Computed values

compound, symmetry, system, experimental value, method, remark, result
anatase HfO2, I41/amd, "(001) surface, 13.2 Å film", bulk HfO2 (phase not stated): band gap = 5.8 eV (approximate), PBE, -, theoretical band gap E_g 3.48 eV
Mo1 N2 W1, P3m1, -, -, LDA, -, a-axis length 2.897 Å; length of lattice vector c 6.249 Å
Al1 Ga1 Sb2, Cm, -, -, PET-MAD-S 1.6 (machine-learned potential), -, mean atomic volume 24.2 A^3/atom
Hf2 Se3 Te3 Ti1, Cm, -, -, r2SCAN, -, average DOS within approximately ±0.2 eV of the Fermi level 0.209 states/eV per atom
silicon dioxide (010), Pna2₁, 10.7 Å film, "SiO2 (amorphous): mean surface energy = 0.259 J/m² (296 K, surface in air, HF solution calorimetry)", BKS (force field), doubtful, γ_surf 2.79 J m⁻²
CuPt-ordered In₂PAs, R3m, -, -, PBEsol, -, a-axis length 4.231 Å; length of lattice vector c 20.74 Å
PtPdTe4, P21/c, "(010) surface, 6.8 Å film", -, PBEsol, -, average distance from each atom to its closest neighbor 2.675 Å; film thickness (nucleus to nucleus) 5.083 Å; minimum nearest-neighbour distance 2.658 Å
Ge1 O4 Si1 (010), P2₁/c, 6.5 Å film, -, SevenNet-0 (machine-learned potential), -, γ_surf 0.85 J m⁻²